First-principles data

* SrIrIn<sub>3</sub>Ga (Pmma): r2SCAN Sr 4d partial density of states at the Fermi level per eV per Sr atom 0.19, Ir 5d partial density of states at the Fermi level per eV per Ir atom 0.18, In 5s partial density of states at the Fermi level per eV per In atom 0.027, In 5p partial density of states at the Fermi level per eV per In atom 0.15, Ga 4s partial density of states at the Fermi level per eV per Ga atom 0.019, Ga 4p partial density of states at the Fermi level per eV per Ga atom 0.19
* CrPdAs (P-62m): r2SCAN Cr 3d partial density of states at the Fermi level per eV per Cr atom 0.19, Pd 4d partial density of states at the Fermi level per eV per Pd atom 0.069, As 4s partial density of states at the Fermi level per eV per As atom 0.022, As 4p partial density of states at the Fermi level per eV per As atom 0.081